TaNbWC3 [P3m1] was studied in PBE, where its D(E) averaged from about 0.2 eV below to about 0.2 eV above EF equals 0.415 states/eV per atom. Mn3Nb2O8 [C2/c] was studied in r2SCAN, where its net magnetization equals 0.00 μB/atom. As measured, SrTiO3 (Pm-3m) has a bulk modulus of 174.1 GPa (perovskite, cubic, 298 K, adiabatic, from single-crystal elastic constants, ultrasonic pulse). tausonite (SrTiO3) was studied in PBE, where its B0 equals 169 GPa. Within PBE, K2ClBr [R-3m] (uniaxially strained by +3% along [11-20], zero transverse strain) is found to have a lowest zone-center optical phonon frequency (negative if imaginary) of 73.16 1/cm. Tl2TeCl6 [Fm-3m] was studied in LDA, where its effective mass of electrons equals 0.42 m₀. Within SevenNet-0 (machine-learned potential), Pb3HfNb2O9 [Cmmm] (+1.2% biaxial strain parallel to (001)) is found to have a ΔE vs. the undeformed cell of 3.890 meV atom⁻¹ and a ⟨σ∥⟩ (tension positive) of 3.571 GPa. Within PBEsol, VWO5 [Pmn21] (FM ordering) is found to have a maximum spin magnetic moment on a single atom of 0.664 Bohr magnetons. Rb2SrPbBr6 [P21/c] was studied in PW91 (remark: doubtful: it includes the strain energy of another functional's geometry), where its enthalpy of formation equals -1.77 eV/atom. InGa5SbAs5 [P3m1] was studied in PBEsol, where its enthalpy of formation equals -0.24 eV/atom. Within PBE, an atomically thin sheet of GaSe is found to have an E_vac − E_CBM of 4.01 eV. Within WC, Cd2ZnS2Se [I-4m2] (-0.5% biaxial strain parallel to (001)) is found to have a ΔE vs. the undeformed cell of 0.233 meV atom⁻¹ and a ⟨σ∥⟩ (tension positive) of -0.288 GPa. Within GFN1-xTB (tight binding), NbW6 [Fmmm] (-2% strain applied along the [100] axis) is found to have a cell volume per atom of 16.8 A^3/atom. Within PBEsol, RePtS2Te2 [Imm2] (+1% biaxial strain parallel to (100)) is found to have a longest Re–X distance (X = first-shell neighbor) of 2.780 Å and a perpendicular strain ε⊥ along the (100) normal of -0.390 %. Within PBEsol, a sheet of SnGeO4 is found to have an ionization energy of 8.47 eV. A sheet of MoZrTiS6 was studied in LDA, where its net magnetization equals 0.07 μB/atom. Within PBE, a sheet of BiSbS3 is found to have an enthalpy of formation of -0.28 eV/atom.